1. zincblende gallium phosphide, substitutional calcium on the gallium site, with the pure elements as reservoirs: rev-vdW-DF2 with HSE06 band edges (remark: not checked against measurements) E<sub>form</sub> (E<sub>F</sub> at midgap) 0.55 eV, most stable charge state with the Fermi level at midgap -1 e
2. orthorhombic antimony selenide (Pnma), substitutional vanadium on the antimony site, on the 4c site with 5 Se neighbours at a mean 2.84 Å, with the pure elements as reservoirs: rev-vdW-DF2 with HSE06 band edges (remark: not checked against measurements) E<sub>form</sub> (E<sub>F</sub> at midgap) -0.34 eV, most stable charge state with the Fermi level at midgap 1 e
3. luzonite Ga<sub>0.75</sub>Al<sub>0.25</sub>As (P-43m), substitutional strontium on the gallium site, an ordered alloy, with the pure elements as reservoirs: rev-vdW-DF2 with HSE06 band edges (remark: not converged with the cell's size; not checked against measurements) E<sub>form</sub> (E<sub>F</sub> at midgap) 0.97 eV, most stable charge state with the Fermi level at midgap -1 e
4. cubic ordered In<sub>0.25</sub>Al<sub>0.75</sub>As (P-43m), substitutional iodine on the arsenic site, an ordered alloy, with the pure elements as reservoirs: r2SCAN with HSE06 band edges (remark: not converged with the cell's size; not checked against measurements) E<sub>form</sub> (E<sub>F</sub> at midgap) 1.92 eV, most stable charge state with the Fermi level at midgap 2 e
5. greenockite (cadmium sulfide), substitutional bismuth on the sulfur site, with the pure elements as reservoirs: rev-vdW-DF2 with HSE06 band edges (remark: not checked against measurements) E<sub>form</sub> (E<sub>F</sub> at midgap) 3.23 eV, most stable charge state with the Fermi level at midgap 0.00 e
6. InAlP2 (P-4m2), Ru on In's site, with the pure elements as reservoirs: rev-vdW-DF2 with HSE06 band edges (remark: not checked against measurements) E<sub>form</sub> (E<sub>F</sub> at midgap) 1.75 eV, most stable charge state with the Fermi level at midgap 0.00 e
7. anatase (titanium dioxide), substitutional gadolinium on the titanium site, with the pure elements as reservoirs: HSE06 (remark: a hybrid suits this metal reservoir poorly; the guest's 4f shell is frozen; not checked against measurements) E<sub>form</sub> (E<sub>F</sub> at midgap) 2.15 eV, most stable charge state with the Fermi level at midgap -1 e, formation energy in the +2 charge state with the Fermi level at the valence band maximum 0.75 eV, formation energy in the +1 charge state with the Fermi level at the valence band maximum 1.64 eV, formation energy in the -1 charge state with the Fermi level at the valence band maximum 3.99 eV
8. rhombohedral lanthanum aluminate (R-3c), gold at an interstitial site, with the pure elements as reservoirs: HSE06 (remark: a lower state may be missing; not checked against measurements) E<sub>form</sub> (E<sub>F</sub> at midgap) 9.35 eV, most stable charge state with the Fermi level at midgap 1 e, formation energy in the +3 charge state with the Fermi level at the valence band maximum 2.54 eV, formation energy in the +2 charge state with the Fermi level at the valence band maximum 4.51 eV, formation energy in the +1 charge state with the Fermi level at the valence band maximum 6.61 eV